Calculations on the cobalt palladium arsenide CoPdAs [Pnma] with GGA-PBE yield an a of 6.515 Å, a b lattice parameter of 3.685 Å, a c-axis length of 6.925 Å, a mass density of 9.600 g/cm^3, a mean distance to the closest neighbouring atom of 2.392 Å and a minimum distance between any two atoms of 2.307 Å.
With r²SCAN+D3(BJ), we obtain for the scandium vanadium nitride Sc2VN3 [P-3m1] a volume per atom of 10.1 A^3/atom.
With MACE-MPA-0 (machine-learned potential), we obtain for the (010) surface of TaTiO4 [Cmmm] (13.6 Å film) a surface energy of 0.42 J/m2.
Calculations on neutral Cl_{I} in cesium dichloroiodide [R-3m] (32-atom supercell, referenced to the pure elements) with SevenNet-0 (machine-learned potential) (remark: doubtful: it relaxed to a cell whose proportions differ from the given one's by over 8%) yield an E_form of 0.66 eV.
With GGA-PBE, we obtain for a 2D sheet of magnesium zinc tin oxide MgZnSn6O8 (remark: doubtful) an IP of 5.38 eV.
With PET-OMat-S (machine-learned potential), we obtain for neutral V_{Cr} in tantalum molybdenum chromium nitride TaMo2CrN4 [P-6m2] (32-atom supercell, referenced to the pure elements) an E_form of 1.61 eV.
Calculations on HfTiS2Se2 [Cm] with r²SCAN+rVV10 yield a volume per atom of 22.3 A^3/atom.
Calculations on a (110)-oriented lutetium niobate surface [I41/amd] (5.0 Å thick layer) with GGA-PBE yield an electron affinity (EA) of 3.44 eV.
With GGA-PBE, we obtain for Sn_{Tl} (site 5 of 5) in Li6CdTl5 intermetallic [P3m1] (1/15 substitution) (remark: doubtful: it includes the strain energy of another functional's geometry) a ΔE_sub of -0.27 eV.
Calculations on a 2D sheet of NbSnS3Se [Cm] (layer count 2) with LDA yield a work function Φ of 5.68 eV.
With r²SCAN+rVV10, we obtain for Ti_{Cr} in C15 NbCr2 (1/16 substitution) a DOS within ~0.4 eV of EF of 0.815 states/eV per atom.
Calculations on the indium gallium aluminum antimonide InGa2AlSb4 [Ima2] with r²SCAN+rVV10 yield a CBM effective mass of 0.05 m₀.
Calculations on FeCoPt intermetallic [Imm2] with EAM (force field) yield a volume per atom of 12.1 A^3/atom.
With GGA-PBEsol, we obtain for the (010) surface of Ta2O5 [Cmmm] (13.1 Å film) (remark: doubtful: it includes the strain energy of another functional's geometry) a surface energy of 0.78 J/m2.
Calculations on neutral V_{Mg} in ordered Mg0.8Zn0.2O [I4/m] (40-atom supercell, referenced to the pure elements) with SevenNet-l3i5 (machine-learned potential) yield an E_form of 6.92 eV.
Calculations on Al_{Si} (site 1 of 4) in SnSi2C3 [Cm] (1/8 substitution) with GGA-PBE yield a ΔE_sub of 0.98 eV.